formula, system, theory, remark, result
Mo(CO)2(NO)* → Mo(CO)(NO)* + CO* on Mo(111), -, harmonic transition-state theory on optB88-vdW//rev-vdW-DF2, the same calculation in rev-vdW-DF2 missed its lab check on barriers; further bonds break past the saddle, "log10(k1/s⁻¹), forward step, T = 200 °C 12.3; log10(k1/s⁻¹), forward step, T = 300 °C 12.5; log10(k1/s⁻¹), forward step, T = 400 °C 12.5; log10 of the reverse reaction rate per site in s⁻¹ at unit coverages and 300 °C 11.7"
reaction Rh(cod)* → Rh(cyclo[CH2CH2CHCHCH2CHCHCH])* + H* on Rh(111) precovered with 4.0 N per nm², "1.01 nm² cell, cod: 1,5-cyclooctadiene", harmonic transition-state theory on RPBE//rev-vdW-DF2, "the barrier may be too low, as DFT didn't follow the whole path", "log10(k1/s⁻¹), forward step, T = 200 °C 0.6; log10(k1/s⁻¹), forward step, T = 300 °C 2.8; log10(k1/s⁻¹), forward step, T = 400 °C 4.4; log10 of the reverse reaction rate per site in s⁻¹ at unit coverages and 300 °C 8.1"
reaction Ru(C6H6)(chd)* → Ru(C6H6)* + chd* on Ru(0001) precovered with 10.1 H per nm², "1.59 nm² cell, chd: 1,3-cyclohexadiene", harmonic transition-state theory on rev-vdW-DF2, "this method missed its lab check on clean surfaces' barriers; the search may have missed a lower arrangement of the layer; only an estimate, as no saddle converged; may be too fast, as any rise to the separated fragments isn't counted", "log10(k1/s⁻¹), forward step, T = 200 °C -42.7; log10(k1/s⁻¹), forward step, T = 300 °C -32.7; log10(k1/s⁻¹), forward step, T = 400 °C -25.7; log10(reaction probability per collision from the gas) at 300 °C, site blocking by the layer ignored -37.7"
IrH(PF3)2* → IrH(PF3)* + PF3* on Ir(111), -, harmonic transition-state theory on rev-vdW-DF2, this method missed its lab check on barriers; the saddle has no imaginary mode on a rigid slab, "log10(k1/s⁻¹), forward step, T = 200 °C 8.1; log10(k1/s⁻¹), forward step, T = 300 °C 8.8; log10(k1/s⁻¹), forward step, T = 400 °C 9.3; log10 of the reverse reaction rate per site in s⁻¹ at unit coverages and 300 °C 8.2"